Relaxed structures from a DFT study of Ti on Ir's site at the antiphase boundary on (110) in IrAl (Pm-3m)

They can include metastable forms and reference structures, such as a clean host or a free molecule. Learned potentials proposed many of the starting structures, and made any amorphous part.

A guest at one site (Al66Ir65Ti), relaxed in r2SCAN:
132
Lattice="0 8.4674 0 -8.9811 0 0 -1.4968 0.7234 23.4705" pbc="T T T"
Ir -8.978 1.73 0.927
Ir -5.984 1.73 0.927
Ir -2.991 1.73 0.926
Al -7.482 3.846 0.937
Al -4.487 3.846 0.937
Al -1.494 3.846 0.936
Ir -8.978 5.964 0.927
Ir -5.984 5.963 0.928
Ir -2.99 5.964 0.928
Al -7.481 8.08 0.935
Al -4.487 8.08 0.935
Al -1.494 8.08 0.935
Ir -8.978 3.842 3.032
Ir -5.985 3.843 3.032
Ir -2.991 3.842 3.033
Ir -8.978 8.075 3.031
Ir -5.985 8.076 3.03
Ir -2.991 8.076 3.031
Al -7.482 1.725 3.053
Al -4.487 1.725 3.052
Al -1.494 1.725 3.052
Al -7.482 5.958 3.055
Al -4.488 5.958 3.056
Al -1.494 5.958 3.056
Ir -8.98 1.718 5.133
Ir -5.983 1.717 5.133
Ir -2.991 1.718 5.135
Ir -8.978 5.949 5.137
Ir -5.986 5.95 5.137
Ir -2.991 5.95 5.137
Al -7.482 3.835 5.175
Al -4.489 3.835 5.176
Al -1.493 3.835 5.176
Al -7.482 8.065 5.17
Al -4.489 8.065 5.17
Al -1.493 8.065 5.17
Ir -8.977 3.821 7.237
Ir -5.987 3.821 7.237
Ir -2.991 3.821 7.237
Ir -8.979 8.046 7.228
Ir -5.985 8.046 7.229
Ir -2.992 8.048 7.228
Al -7.482 1.703 7.285
Al -4.479 1.706 7.299
Al -1.503 1.706 7.299
Al -7.482 5.938 7.321
Al -4.493 5.935 7.312
Al -1.489 5.935 7.312
Ir -8.979 1.614 9.313
Ir -5.984 1.612 9.314
Ir -2.992 1.59 9.355
Al -4.488 3.75 9.439
Al -1.495 3.75 9.44
Ir -8.981 5.839 9.377
Ir -5.983 5.839 9.376
Ir -2.991 5.827 9.357
Al -7.482 7.98 9.437
Al -4.475 7.974 9.41
Al -1.507 7.976 9.41
Al -7.482 3.75 9.451
Al -9.088 0.498 11.515
Al -5.871 0.497 11.518
Al -2.989 4.71 11.645
Al -2.989 0.449 11.663
Ir -4.459 2.626 11.736
Ir -1.517 2.628 11.739
Al -8.971 4.675 11.651
Al -5.989 4.674 11.651
Ir -4.509 6.848 11.74
Ir -1.469 6.85 11.738
Ir -7.48 2.535 11.809
Ir -7.48 6.952 11.893
Ti -7.482 8.765 13.65
Al -2.989 2.447 13.798
Al -9.017 2.534 13.803
Al -5.942 2.532 13.802
Al -9.064 6.629 13.85
Al -5.896 6.63 13.85
Al -2.989 6.742 13.782
Ir -7.48 4.615 13.857
Ir -4.462 4.595 13.87
Ir -1.517 4.596 13.871
Ir -4.541 8.834 13.875
Ir -1.435 8.835 13.874
Ir -7.479 2.448 15.937
Al -8.97 4.586 15.942
Al -5.989 4.586 15.942
Al -2.989 4.582 15.947
Al -2.989 8.823 15.918
Ir -4.481 2.47 15.973
Ir -1.497 2.47 15.973
Ir -7.478 6.731 15.952
Ir -4.469 6.699 15.985
Ir -1.508 6.699 15.986
Al -8.977 8.823 15.953
Al -5.982 8.824 15.951
Al -8.971 2.464 18.05
Al -5.989 2.465 18.05
Al -2.989 2.461 18.059
Ir -7.48 4.58 18.077
Ir -4.488 4.577 18.078
Ir -1.491 4.577 18.078
Al -8.972 6.695 18.054
Al -5.987 6.695 18.055
Al -2.989 6.696 18.072
Ir -7.48 8.813 18.081
Ir -4.486 8.813 18.077
Ir -1.493 8.813 18.077
Ir -7.48 2.457 20.182
Ir -4.487 2.459 20.181
Ir -1.492 2.459 20.181
Al -8.976 4.575 20.177
Al -5.985 4.575 20.176
Al -2.99 4.575 20.176
Ir -7.48 6.694 20.185
Ir -4.488 6.691 20.184
Ir -1.492 6.691 20.184
Al -8.978 8.81 20.175
Al -5.983 8.81 20.176
Al -2.99 8.81 20.176
Al -8.978 2.456 22.29
Al -5.984 2.456 22.29
Al -2.99 2.456 22.289
Ir -7.481 4.572 22.291
Ir -4.487 4.573 22.291
Ir -1.493 4.573 22.291
Al -8.977 6.69 22.292
Al -5.984 6.69 22.292
Al -2.99 6.689 22.291
Ir -7.481 8.807 22.291
Ir -4.487 8.807 22.29
Ir -1.494 8.807 22.29

A guest at one site (Al66Ir65Ti), relaxed in r2SCAN:
132
Lattice="0 8.4674 0 -8.9811 0 0 -1.4968 0.7234 23.4705" pbc="T T T"
Ir -8.978 1.731 0.927
Ir -5.985 1.731 0.927
Ir -2.991 1.732 0.927
Al -7.481 3.849 0.934
Al -4.488 3.849 0.933
Al -1.493 3.849 0.933
Ir -8.978 5.967 0.928
Ir -5.985 5.967 0.928
Ir -2.99 5.966 0.926
Al -7.482 8.082 0.935
Al -4.487 8.082 0.936
Al -1.494 8.082 0.935
Ir -8.979 3.845 3.033
Ir -5.984 3.845 3.033
Ir -2.991 3.845 3.031
Ir -8.977 8.077 3.038
Ir -5.986 8.078 3.038
Ir -2.991 8.077 3.035
Al -7.482 1.727 3.055
Al -4.488 1.726 3.054
Al -1.494 1.726 3.054
Al -7.482 5.96 3.057
Al -4.488 5.962 3.054
Al -1.494 5.961 3.054
Ir -8.979 1.723 5.139
Ir -5.984 1.723 5.14
Ir -2.992 1.716 5.138
Ir -8.979 5.952 5.146
Ir -5.984 5.952 5.145
Ir -2.991 5.956 5.142
Al -7.482 3.835 5.173
Al -4.479 3.835 5.168
Al -1.503 3.835 5.167
Al -7.482 8.073 5.182
Al -4.492 8.071 5.178
Al -1.49 8.071 5.179
Ir -8.993 3.806 7.233
Ir -5.971 3.807 7.234
Ir -2.992 3.815 7.239
Ir -2.992 8.057 7.243
Al -7.482 1.705 7.318
Al -4.485 1.707 7.314
Al -1.497 1.707 7.314
Al -4.48 5.943 7.309
Al -1.503 5.943 7.309
Al -7.483 5.952 7.305
Ir -8.979 8.075 7.252
Ir -5.985 8.075 7.251
Al -7.483 3.863 9.318
Ir -8.996 5.868 9.335
Ir -5.972 5.866 9.335
Ir -8.948 1.642 9.444
Ir -6.014 1.639 9.443
Ir -2.991 1.601 9.357
Ir -2.994 5.797 9.369
Al -4.461 7.973 9.437
Al -1.522 7.974 9.436
Al -4.502 3.751 9.463
Al -1.481 3.754 9.462
Al -7.482 7.995 9.463
Ti -7.48 2.392 11.505
Al -8.961 4.719 11.646
Al -5.996 4.719 11.647
Al -2.988 0.462 11.652
Al -2.989 4.608 11.664
Ir -7.477 6.83 11.748
Al -9.099 8.773 11.684
Al -5.859 8.773 11.683
Ir -4.612 2.588 11.758
Ir -1.365 2.59 11.755
Ir -4.443 6.793 11.756
Ir -1.532 6.794 11.755
Al -8.978 2.5 13.833
Al -5.981 2.5 13.833
Al -2.988 2.489 13.751
Ir -7.479 4.577 13.834
Al -8.973 6.716 13.794
Al -5.985 6.716 13.795
Al -2.989 6.709 13.815
Ir -7.479 8.892 13.809
Ir -4.482 4.598 13.858
Ir -1.495 4.598 13.858
Ir -4.472 8.839 13.874
Ir -1.506 8.839 13.874
Al -8.971 4.596 15.92
Al -5.988 4.596 15.921
Al -2.989 4.59 15.924
Al -8.969 8.825 15.92
Al -5.99 8.825 15.921
Al -2.989 8.826 15.942
Ir -7.479 2.473 15.97
Ir -4.483 2.474 15.966
Ir -1.495 2.474 15.966
Ir -7.48 6.719 15.955
Ir -4.49 6.707 15.96
Ir -1.488 6.707 15.96
Al -8.974 6.703 18.049
Al -5.985 6.703 18.049
Al -2.989 6.701 18.048
Al -8.98 2.468 18.052
Al -5.98 2.468 18.052
Al -2.989 2.468 18.053
Ir -7.48 4.583 18.066
Ir -4.487 4.586 18.067
Ir -1.492 4.586 18.067
Ir -7.48 8.822 18.071
Ir -4.487 8.816 18.07
Ir -1.491 8.816 18.07
Ir -7.48 2.464 20.179
Ir -4.486 2.463 20.177
Ir -1.493 2.463 20.177
Al -8.977 4.58 20.168
Al -5.983 4.58 20.168
Al -2.99 4.581 20.168
Ir -7.48 6.696 20.176
Ir -4.487 6.696 20.177
Ir -1.492 6.696 20.176
Al -8.976 8.814 20.17
Al -5.984 8.814 20.17
Al -2.99 8.813 20.169
Al -8.978 2.459 22.288
Al -5.984 2.459 22.288
Al -2.99 2.459 22.288
Ir -7.481 4.577 22.287
Ir -4.487 4.576 22.287
Ir -1.493 4.576 22.287
Al -8.978 6.693 22.287
Al -5.984 6.693 22.287
Al -2.99 6.693 22.287
Ir -7.481 8.809 22.288
Ir -4.487 8.81 22.287
Ir -1.493 8.809 22.287

A guest at one site (Al66Ir65Ti, net moment 0.8 μB), relaxed in r2SCAN:
132
Lattice="0 8.4674 0 -8.9811 0 0 -1.4968 0.7234 23.4705" pbc="T T T"
Ir -8.978 1.729 0.927
Ir -5.984 1.729 0.927
Ir -2.99 1.729 0.926
Al -7.482 3.845 0.936
Al -4.487 3.845 0.937
Al -1.494 3.845 0.936
Ir -8.978 5.963 0.928
Ir -5.984 5.963 0.928
Ir -2.99 5.963 0.929
Al -7.481 8.079 0.936
Al -4.487 8.079 0.936
Al -1.494 8.079 0.936
Ir -8.978 3.844 3.032
Ir -5.985 3.845 3.032
Ir -2.991 3.844 3.033
Ir -8.978 8.078 3.031
Ir -5.985 8.078 3.031
Ir -2.991 8.078 3.032
Al -7.482 1.727 3.053
Al -4.487 1.727 3.052
Al -1.494 1.727 3.052
Al -7.482 5.96 3.056
Al -4.488 5.96 3.056
Al -1.494 5.96 3.056
Ir -8.979 1.723 5.134
Ir -5.984 1.722 5.133
Ir -2.991 1.723 5.136
Ir -8.978 5.954 5.138
Ir -5.986 5.955 5.138
Ir -2.991 5.955 5.138
Al -7.482 3.84 5.175
Al -4.488 3.839 5.176
Al -1.493 3.839 5.176
Al -7.482 8.07 5.172
Al -4.489 8.07 5.172
Al -1.493 8.07 5.172
Ir -8.977 3.827 7.237
Ir -5.987 3.827 7.237
Ir -2.991 3.828 7.238
Ir -8.979 8.054 7.23
Ir -5.985 8.055 7.23
Ir -2.992 8.056 7.231
Al -7.482 1.71 7.29
Al -4.48 1.713 7.3
Al -1.501 1.713 7.301
Al -7.482 5.947 7.32
Al -4.491 5.943 7.311
Al -1.491 5.944 7.311
Ir -8.978 1.619 9.32
Ir -5.984 1.616 9.32
Ir -2.992 1.598 9.356
Al -7.482 3.765 9.444
Al -4.487 3.759 9.438
Al -1.496 3.759 9.439
Ir -8.986 5.85 9.373
Ir -5.979 5.849 9.372
Ir -2.992 5.838 9.358
Al -7.482 7.987 9.446
Al -4.479 7.986 9.419
Al -1.503 7.987 9.418
Al -9.07 0.513 11.543
Al -5.889 0.512 11.544
Al -8.974 4.687 11.649
Al -5.986 4.686 11.65
Al -2.989 4.719 11.646
Al -2.989 0.457 11.662
Ir -4.459 2.634 11.73
Ir -1.518 2.636 11.732
Ir -4.51 6.855 11.739
Ir -1.468 6.857 11.738
Ir -7.48 2.577 11.776
Ir -7.48 6.944 11.889
Ti -7.48 8.74 13.678
Al -9.009 2.517 13.784
Al -5.951 2.516 13.783
Al -2.989 2.451 13.794
Al -2.989 6.738 13.784
Ir -7.48 4.611 13.857
Ir -4.465 4.593 13.869
Ir -1.513 4.593 13.869
Al -9.065 6.636 13.854
Al -5.895 6.636 13.855
Ir -4.522 8.838 13.87
Ir -1.456 8.839 13.87
Ir -7.479 2.432 15.927
Al -8.968 4.576 15.94
Al -5.991 4.576 15.94
Al -2.989 4.574 15.945
Al -8.986 8.808 15.948
Al -5.973 8.808 15.947
Al -2.989 8.815 15.918
Ir -4.482 2.463 15.969
Ir -1.496 2.464 15.969
Ir -7.479 6.716 15.962
Ir -4.468 6.689 15.987
Ir -1.509 6.689 15.988
Al -8.969 2.456 18.046
Al -5.99 2.456 18.046
Al -2.989 2.454 18.055
Ir -7.48 4.567 18.079
Ir -4.487 4.568 18.079
Ir -1.491 4.568 18.079
Al -8.972 6.685 18.055
Al -5.987 6.685 18.055
Al -2.989 6.687 18.072
Ir -7.48 8.805 18.079
Ir -4.485 8.805 18.077
Ir -1.493 8.805 18.077
Ir -7.48 2.449 20.182
Ir -4.487 2.452 20.181
Ir -1.492 2.452 20.181
Al -8.976 4.568 20.176
Al -5.985 4.568 20.175
Al -2.99 4.568 20.175
Ir -7.48 6.688 20.186
Ir -4.488 6.685 20.184
Ir -1.492 6.685 20.184
Al -8.977 8.803 20.174
Al -5.983 8.803 20.174
Al -2.99 8.804 20.175
Al -8.978 2.451 22.289
Al -5.984 2.451 22.289
Al -2.99 2.452 22.288
Ir -7.481 4.568 22.291
Ir -4.487 4.569 22.291
Ir -1.493 4.569 22.291
Al -8.977 6.686 22.292
Al -5.984 6.686 22.292
Al -2.99 6.685 22.291
Ir -7.481 8.803 22.292
Ir -4.487 8.803 22.29
Ir -1.494 8.803 22.29

A guest at one site (Al66Ir65Ti, net moment 1.7 μB), relaxed in r2SCAN:
132
Lattice="0 8.4674 0 -8.9811 0 0 -1.4968 0.7234 23.4705" pbc="T T T"
Ir -8.978 1.727 0.932
Ir -5.984 1.728 0.935
Ir -2.989 1.727 0.932
Al -7.481 3.843 0.939
Al -4.486 3.843 0.94
Al -1.493 3.844 0.938
Ir -8.977 5.961 0.932
Ir -5.983 5.96 0.934
Ir -2.99 5.961 0.932
Al -7.48 8.077 0.941
Al -4.487 8.077 0.941
Al -1.493 8.076 0.939
Ir -8.978 3.843 3.035
Ir -5.984 3.844 3.036
Ir -2.99 3.843 3.035
Ir -8.978 8.077 3.036
Ir -5.984 8.077 3.037
Ir -2.99 8.077 3.036
Al -7.481 1.725 3.059
Al -4.487 1.726 3.059
Al -1.494 1.725 3.059
Al -7.481 5.959 3.059
Al -4.487 5.959 3.059
Al -1.493 5.959 3.058
Ir -8.978 1.721 5.139
Ir -5.985 1.721 5.14
Ir -2.991 1.721 5.14
Ir -8.978 5.955 5.14
Ir -5.985 5.955 5.14
Ir -2.991 5.954 5.139
Al -7.481 3.837 5.178
Al -4.488 3.836 5.177
Al -1.494 3.836 5.177
Al -7.482 8.07 5.179
Al -4.487 8.07 5.179
Al -1.494 8.07 5.179
Ir -8.979 3.822 7.236
Ir -5.985 3.822 7.237
Ir -2.991 3.822 7.237
Ir -8.979 8.056 7.237
Ir -5.985 8.056 7.237
Ir -2.991 8.056 7.237
Al -7.482 1.709 7.31
Al -4.488 1.709 7.311
Al -1.495 1.709 7.311
Al -7.482 5.944 7.312
Al -4.487 5.944 7.309
Al -1.495 5.944 7.309
Ir -8.978 1.593 9.354
Ir -5.988 1.593 9.353
Ir -2.992 1.59 9.357
Al -7.483 3.756 9.434
Al -4.487 3.751 9.436
Al -1.497 3.753 9.434
Ir -8.984 5.83 9.352
Ir -5.979 5.828 9.352
Ir -2.993 5.832 9.355
Al -7.482 7.981 9.439
Al -4.49 7.984 9.442
Al -1.493 7.985 9.443
Al -8.969 0.457 11.649
Al -2.991 0.451 11.648
Al -8.978 4.698 11.644
Al -5.984 4.697 11.645
Al -2.991 4.705 11.64
Al -5.993 0.457 11.65
Ir -7.48 2.619 11.703
Ir -4.465 2.616 11.715
Ir -1.517 2.617 11.711
Ir -7.481 6.84 11.727
Ir -4.493 6.851 11.729
Ir -1.487 6.853 11.731
Al -9.025 2.514 13.708
Al -5.942 2.512 13.715
Al -2.991 2.497 13.802
Ir -4.476 4.628 13.842
Ir -1.507 4.629 13.841
Al -8.965 6.736 13.776
Al -5.996 6.735 13.775
Al -2.991 6.736 13.776
Ir -7.483 4.61 13.854
Ir -4.482 8.846 13.855
Ir -1.499 8.848 13.855
Ir -7.481 8.89 13.893
Ti -7.48 2.444 15.899
Al -8.998 4.624 15.911
Al -5.966 4.619 15.912
Al -2.99 4.562 15.921
Al -9.01 8.776 15.947
Al -5.947 8.772 15.948
Al -2.989 8.846 15.929
Ir -4.524 2.47 15.968
Ir -1.455 2.473 15.964
Ir -7.48 6.704 15.959
Ir -4.476 6.699 15.963
Ir -1.503 6.701 15.962
Al -2.988 2.454 18.035
Al -8.992 2.445 18.089
Al -5.962 2.444 18.096
Ir -7.479 4.549 18.057
Ir -4.48 4.575 18.077
Ir -1.497 4.575 18.077
Al -8.964 6.685 18.061
Al -5.995 6.684 18.061
Al -2.988 6.684 18.056
Ir -7.478 8.808 18.079
Ir -4.474 8.795 18.087
Ir -1.502 8.796 18.087
Ir -7.479 2.448 20.201
Ir -4.482 2.45 20.19
Ir -1.495 2.45 20.189
Al -8.969 4.569 20.169
Al -5.99 4.569 20.17
Al -2.988 4.568 20.172
Ir -7.479 6.679 20.202
Ir -4.486 6.681 20.187
Ir -1.492 6.681 20.187
Al -8.971 8.795 20.175
Al -5.987 8.794 20.176
Al -2.988 8.798 20.18
Al -8.978 2.449 22.296
Al -5.982 2.449 22.297
Al -2.989 2.45 22.297
Ir -7.48 4.563 22.3
Ir -4.486 4.566 22.294
Ir -1.492 4.566 22.294
Al -8.976 6.682 22.296
Al -5.983 6.682 22.296
Al -2.989 6.682 22.292
Ir -7.48 8.802 22.303
Ir -4.486 8.799 22.296
Ir -1.492 8.799 22.295

A guest at one site (Al66Ir65Ti, net moment 2.5 μB), relaxed in r2SCAN:
132
Lattice="0 8.4674 0 -8.9811 0 0 -1.4968 0.7234 23.4705" pbc="T T T"
Ir -8.98 1.732 0.936
Ir -5.984 1.733 0.949
Ir -2.988 1.732 0.936
Al -1.494 3.85 0.939
Al -7.474 3.853 0.937
Al -4.494 3.853 0.937
Ir -8.979 5.966 0.94
Ir -2.989 5.966 0.94
Al -7.474 8.077 0.938
Al -4.494 8.077 0.938
Al -1.493 8.081 0.939
Ir -5.984 5.966 0.962
Ir -8.978 3.845 3.041
Ir -2.991 3.845 3.042
Ir -8.978 8.08 3.042
Ir -2.991 8.08 3.042
Al -7.481 1.728 3.063
Al -4.488 1.728 3.063
Al -1.494 1.728 3.063
Ir -5.984 3.842 3.051
Al -7.48 5.962 3.065
Al -4.488 5.962 3.064
Al -1.494 5.961 3.061
Ir -5.984 8.084 3.051
Ir -8.979 1.72 5.147
Ir -2.99 1.72 5.148
Ir -8.978 5.954 5.147
Ir -2.991 5.954 5.147
Ir -5.985 1.721 5.152
Al -7.481 3.835 5.184
Al -4.488 3.835 5.184
Al -1.494 3.836 5.181
Ir -5.985 5.954 5.151
Al -7.481 8.07 5.184
Al -4.488 8.07 5.183
Al -1.494 8.069 5.182
Ir -8.979 3.819 7.245
Ir -5.985 3.819 7.247
Ir -2.991 3.818 7.246
Ir -8.979 8.052 7.245
Ir -5.985 8.052 7.247
Ir -2.991 8.052 7.246
Al -7.481 1.706 7.317
Al -4.487 1.706 7.317
Al -1.494 1.706 7.316
Al -7.481 5.94 7.318
Al -4.487 5.94 7.318
Al -1.494 5.94 7.317
Ir -8.98 1.586 9.363
Ir -5.983 1.585 9.364
Ir -2.991 1.585 9.364
Al -7.482 3.742 9.446
Al -4.488 3.742 9.447
Al -1.495 3.742 9.447
Ir -8.978 5.82 9.364
Ir -5.984 5.82 9.365
Ir -2.991 5.819 9.365
Al -7.482 7.977 9.446
Al -4.488 7.975 9.448
Al -1.494 7.976 9.448
Al -8.977 0.449 11.651
Al -5.982 0.448 11.651
Al -2.989 0.448 11.653
Ir -7.48 2.6 11.726
Ir -4.486 2.603 11.73
Ir -1.493 2.604 11.73
Al -8.976 4.681 11.651
Al -5.983 4.681 11.651
Al -2.989 4.682 11.653
Ir -7.48 6.837 11.728
Ir -4.485 6.836 11.733
Ir -1.492 6.838 11.733
Al -8.977 2.485 13.78
Al -5.983 2.484 13.78
Al -2.989 2.484 13.78
Ir -7.48 4.601 13.84
Al -8.975 6.718 13.78
Al -5.985 6.718 13.779
Al -2.989 6.718 13.783
Ir -7.48 8.843 13.841
Ir -4.486 4.605 13.85
Ir -1.492 4.605 13.85
Ir -4.486 8.84 13.851
Ir -1.492 8.84 13.85
Ir -7.48 2.471 15.935
Ir -4.483 2.471 15.949
Ir -1.495 2.471 15.949
Al -8.97 4.593 15.918
Al -5.99 4.593 15.918
Al -2.989 4.59 15.917
Ir -7.48 6.704 15.924
Ir -4.485 6.705 15.946
Ir -1.494 6.705 15.946
Al -8.97 8.818 15.92
Al -5.99 8.818 15.92
Al -2.989 8.821 15.917
Al -8.993 2.463 18.015
Al -5.967 2.463 18.015
Al -8.963 6.698 18.029
Al -5.997 6.698 18.029
Al -2.99 6.697 18.04
Al -2.99 2.464 18.061
Ir -7.48 4.58 18.055
Ir -4.479 4.589 18.053
Ir -1.5 4.589 18.053
Ir -7.481 8.811 18.058
Ir -4.479 8.804 18.053
Ir -1.501 8.804 18.053
Ti -7.48 2.459 20.172
Ir -4.502 2.458 20.176
Ir -1.478 2.458 20.176
Al -8.994 4.603 20.166
Al -5.966 4.603 20.165
Al -2.99 4.555 20.166
Ir -7.48 6.692 20.175
Ir -4.481 6.692 20.176
Ir -1.498 6.693 20.175
Al -8.993 8.784 20.167
Al -5.968 8.783 20.166
Al -2.99 8.831 20.166
Al -8.995 2.457 22.316
Al -5.967 2.457 22.316
Al -2.99 2.457 22.27
Ir -7.48 4.576 22.297
Ir -4.479 4.583 22.3
Ir -1.501 4.584 22.3
Al -8.964 6.691 22.301
Al -5.997 6.691 22.301
Al -2.99 6.691 22.291
Ir -7.48 8.806 22.298
Ir -4.479 8.798 22.3
Ir -1.501 8.798 22.3

A guest at one site (Al66Ir65Ti, net moment 2.5 μB), relaxed in r2SCAN:
132
Lattice="0 8.4674 0 -8.9811 0 0 -1.4968 0.7234 23.4705" pbc="T T T"
Ir -8.985 1.742 0.94
Ir -5.983 1.736 0.938
Ir -2.982 1.742 0.94
Al -1.493 3.849 0.94
Ir -8.985 5.957 0.94
Ir -5.984 5.964 0.939
Ir -2.983 5.957 0.94
Al -1.493 8.083 0.919
Al -7.467 3.849 0.95
Al -4.501 3.849 0.95
Al -7.496 8.083 0.964
Al -4.472 8.083 0.964
Ir -8.979 3.846 3.048
Ir -2.989 3.846 3.048
Ir -8.981 8.08 3.044
Ir -2.988 8.08 3.044
Al -7.474 1.733 3.059
Al -4.495 1.733 3.059
Al -1.494 1.73 3.061
Ir -5.984 3.846 3.071
Al -7.474 5.957 3.06
Al -4.494 5.957 3.06
Al -1.494 5.961 3.061
Ir -5.984 8.081 3.058
Ir -8.978 1.721 5.15
Ir -2.991 1.72 5.15
Ir -8.978 5.955 5.15
Ir -2.991 5.955 5.15
Ir -5.985 1.717 5.159
Al -7.48 3.837 5.187
Al -4.489 3.837 5.187
Al -1.494 3.837 5.183
Ir -5.985 5.959 5.16
Al -7.481 8.07 5.186
Al -4.488 8.07 5.186
Al -1.494 8.071 5.186
Ir -8.978 3.819 7.249
Ir -2.991 3.819 7.249
Ir -8.979 8.053 7.249
Ir -2.991 8.053 7.25
Al -7.481 1.707 7.319
Al -4.488 1.706 7.319
Al -1.494 1.707 7.317
Ir -5.985 3.819 7.253
Al -7.481 5.942 7.318
Al -4.488 5.942 7.318
Al -1.494 5.941 7.317
Ir -5.985 8.054 7.254
Ir -8.979 1.588 9.367
Ir -5.984 1.588 9.37
Ir -2.991 1.587 9.367
Al -7.482 3.743 9.449
Al -4.488 3.742 9.45
Al -1.494 3.743 9.449
Ir -8.979 5.821 9.367
Ir -5.984 5.82 9.368
Ir -2.991 5.82 9.367
Al -7.482 7.977 9.449
Al -4.488 7.976 9.45
Al -1.494 7.977 9.449
Al -8.976 0.448 11.652
Al -5.983 0.447 11.653
Al -2.989 0.448 11.653
Ir -7.48 2.604 11.734
Ir -4.486 2.603 11.735
Ir -1.492 2.604 11.735
Al -8.977 4.682 11.652
Al -5.982 4.681 11.653
Al -2.989 4.682 11.653
Ir -7.481 6.836 11.732
Ir -4.486 6.836 11.735
Ir -1.492 6.838 11.734
Al -8.976 2.483 13.783
Al -5.983 2.483 13.783
Al -2.989 2.484 13.785
Ir -7.48 4.605 13.849
Al -8.977 6.718 13.783
Al -5.983 6.718 13.782
Al -2.989 6.717 13.785
Ir -7.48 8.837 13.847
Ir -4.486 4.605 13.853
Ir -1.492 4.605 13.853
Ir -4.485 8.838 13.852
Ir -1.493 8.839 13.852
Ir -7.48 2.465 15.942
Al -8.976 4.587 15.915
Al -5.984 4.587 15.914
Al -2.989 4.588 15.918
Ir -7.48 6.707 15.943
Al -8.976 8.821 15.915
Al -5.983 8.821 15.915
Al -2.989 8.821 15.916
Ir -4.486 2.469 15.952
Ir -1.492 2.469 15.952
Ir -4.486 6.704 15.952
Ir -1.492 6.704 15.952
Al -8.97 2.467 18.042
Al -5.99 2.467 18.042
Al -2.99 2.463 18.041
Ir -7.48 4.578 18.03
Al -8.97 6.691 18.043
Al -5.99 6.691 18.043
Al -2.99 6.694 18.041
Ir -7.48 8.811 18.044
Ir -4.485 4.578 18.054
Ir -1.494 4.578 18.054
Ir -4.484 8.812 18.058
Ir -1.495 8.812 18.058
Al -8.992 8.809 20.138
Al -5.968 8.809 20.137
Ir -7.481 2.46 20.162
Ir -4.479 2.468 20.161
Ir -1.501 2.468 20.161
Al -8.964 4.576 20.151
Al -5.997 4.575 20.151
Al -2.99 4.575 20.162
Ir -7.481 6.688 20.164
Ir -4.479 6.682 20.161
Ir -1.501 6.682 20.161
Al -2.99 8.809 20.183
Al -2.99 2.436 22.286
Al -8.993 2.482 22.286
Al -5.968 2.482 22.286
Ir -7.481 4.574 22.286
Ir -4.482 4.574 22.286
Ir -1.498 4.574 22.286
Al -8.993 6.665 22.286
Al -5.969 6.665 22.286
Al -2.99 6.712 22.286
Ti -7.481 8.808 22.286
Ir -4.501 8.807 22.286
Ir -1.479 8.808 22.286
